cubic Nb₃TiO₈ in P4̄3m, #215 by DFT (PBE) (remark: doubtful: it includes the strain energy of another functional's geometry) => formation energy -2.48 eV per atom
monoclinic ordered K₀.₅Na₀.₅H₂N in Pm, #6 by DFT-LDA => formation energy -0.52 eV per atom
rhombohedral AgPNCl in R3m, #160 by rev-vdW-DF2 => formation energy 0.25 eV per atom
Co2NiSi6 in C2/m, C2/m order by DFT (PBE) (remark: doubtful: it includes the strain energy of another functional's geometry) => formation energy -0.44 eV per atom
orthorhombic ordered GaAs₀.₂₅Sb₀.₇₅ in Amm2, #38 by r2SCAN meta-GGA => formation energy -0.26 eV per atom
InGaAsSb in Pmm2 by PW91 (remark: doubtful: it includes the strain energy of another functional's geometry) => formation energy -0.18 eV per atom
orthorhombic InBPAs in Pmm2, #25 by DFT (PBEsol) => formation energy 0.13 eV per atom
monoclinic ordered Si₀.₅Ge₂.₅P₄ in Pm, #6 by DFT (PBE) => formation energy 0.19 eV per atom
orthorhombic Cs₂MnS₂ in Ibam, #72 by DFT (PBEsol) => formation energy -0.96 eV per atom
rhombohedral BaPbTi₂O₆ in R3m, #160 by DFT (PBEsol) => formation energy -2.80 eV per atom
trigonal Mg₃S₂Te in P3m1, #156 by DFT (PBE) => formation energy -1.19 eV per atom
cubic K₂SbNbO₆ in Fm3̄m, #225 by MACE-MPA-0 (machine-learned potential) => formation energy -2.15 eV per atom
monoclinic SnPtS₂Se₂ in Pm, #6 by PET-OMat-S+D3(BJ) (machine-learned potential) => formation energy -0.45 eV per atom
Pb2SSe in Fd-3m by DFT (PBEsol) (remark: doubtful: it includes the strain energy of another functional's geometry) => formation energy -0.54 eV per atom
Hf2GeO6 in P-3m1 by DFT (PBE) (remark: doubtful: it includes the strain energy of another functional's geometry) => formation energy -2.58 eV per atom
tetragonal Hf₂ZrSiO₈ in I4̄m2, #119 by DFT (PBEsol) => formation energy -3.19 eV per atom
monoclinic ordered CoAs₀.₅Sb₀.₅ in Cm, #8 by DFT (PBEsol) => formation energy -0.25 eV per atom
wurtzite InN by PET-OMat-S+D3(BJ) (machine-learned potential) => formation energy -0.05 eV per atom [experiment: formation enthalpy = -4.8 kcal/mol, or -0.104 eV/atom (298 K)]
ordered Mo₀.₅W₀.₅Se₂, sheet by PET-MAD-S 1.6 (machine-learned potential) => formation energy -0.67 eV per atom
cubic NbHg₆ in Fm3̄m, #225 by PET-OMat-S (machine-learned potential) => formation energy 0.16 eV per atom
monoclinic FeCo₂Pt in P2/m, #10 by optB86b-vdW => formation energy -0.03 eV per atom
tetragonal VAl₂Ge in P4/mmm, #123 by SevenNet-l3i5 (machine-learned potential) => formation energy -0.08 eV per atom
Cd2SSe in R-3m by r2SCAN meta-GGA (remark: doubtful: it includes the strain energy of another functional's geometry) => formation energy -0.67 eV per atom
cubic Ru₃Ga in Fm3̄m, #225 by PET-OMat-S (machine-learned potential) => formation energy 0.14 eV per atom